crystal, system, method, remark, result
In on Hf's site near the interface of amorphous HfO2 on amorphous InGaZn4O7, "0.6 Å into the amorphous HfO2 from interface 2, at a site bonded to 7 O", TASK, one site in one model; a metastable level in HSE06; involves a charge at which the stack's own anions bond to each other; not converged with the cell's size; the same calculation in HSE06 missed its lab check, transition level above valence band of amorphous InGaZn4O7 (+1/0) 0.60 eV
defect complex of W_Zn and H near the interface of amorphous Al2O3 on amorphous InGaZn4O7, "within non-crystalline Al2O3, 0.0 Å from interface no. 1", TASK, one site in one model; the passivant doesn't stay bonded at the defect; its depth differs with its charge; the same calculation in HSE06 missed its lab check, transition level above valence band of amorphous InGaZn4O7 (+5/+4) 1.02 eV; transition level above valence band of amorphous InGaZn4O7 (+4/+3) 1.23 eV